Calculated properties

Compound & Space group & Case & Method & Remark & Result & lab value \\
\hline
In1 La5 Te4 & I4/m & Se substituting for Te (Se_Te), substituted fraction x = 1/16 & PET-OMat-S (machine-learned potential) & - & ΔE_sub -0.6 eV & - \\
Ag2 Ba1 Te2 (010) surface & Pnma & 9.2 Å thick film & DFT-PBEsol & - & electron affinity 3.2 eV & - \\
GaAl3As4 & R3m & neutral Al vacancy (site 2 of 6), 48-atom cell & DFT-r2SCAN & - & computed largest energy gap near the Fermi level 1.109 eV; computed energy gap between occupied and unoccupied states 0.000 eV & undoped Ga0.25Al0.75As (alloy, F-43m): band gap = 2.0 eV (300 K, indirect, Schottky barrier photoresponse) \\
Br1 Li1 O2 Po1 & P2_1/m & - & DFT-PBEsol & - & bulk modulus K 39 GPa & - \\
Co1 Cu1 Pd1 Pt1 & P4mm & Fe substituting for Co (Fe_Co), substituted fraction x = 1/8 & MACE-MPA-0 (machine-learned potential) & - & ΔE_sub -0.4 eV & - \\
ordered AlP0.625Sb0.375 & Amm2 & neutral interstitial P (P_i), 32-atom cell, chemical potentials of the pure elements & DFT-HSE06 & doubtful: it includes the strain energy of another functional's geometry & E_form 2.8 eV & - \\
N1 Ti1 V2 & P4/nmm & - & DFT-PBEsol & - & volume per atom 11 Å3/atom & - \\
In2SeS & Pmn21 & (110) surface, 7.6 Å film & DFT-r2SCAN & - & ionization potential 5.8 eV & - \\
Ge2 Ir1 La1 & Cmcm & - & DFT-PBEsol & - & lowest zone-center optical phonon frequency (negative if imaginary) 48.14 cm-1 & - \\
Al1 Cl6 Co1 & - & nanosheet & DFT-HSE06 & - & electron affinity 4.9 eV & - \\
Ca1 In1 Zn1 & P31m & Ag substituting for Zn (Ag_Zn), substituted fraction x = 1/9 & DFT-HSE06 & doubtful: it includes the strain energy of another functional's geometry & ΔE_sub 0.0 eV & - \\
Al1 Cu2 Ti1 & P6_3/mmc & - & DFT-PBEsol & - & D(E) averaged from about 0.4 eV below to about 0.4 eV above E_F 0.461 states/eV per atom & - \\
Ga6 N1 Ti10 & P-31m & - & r2SCAN+D3(BJ)-ATM & - & D(E) averaged from about 0.4 eV below to about 0.4 eV above E_F 0.833 states/eV per atom & - \\
Ag2ZnTiSe4 & C2 & - & DFT-r2SCAN & - & CBM effective mass 0.79 m0 & - \\
Cs2 Ge3 Te5 & C2/m & - & PET-OMat-S+D3(BJ) (machine-learned potential) & - & volume per atom 37 Å3/atom & - \\
Pt2CuZn & R-3m & - & DFT (LDA) & - & D(E) averaged from about 0.2 eV below to about 0.2 eV above E_F 0.481 states/eV per atom; average Fermi velocity 6.971 10⁵ m/s & - \\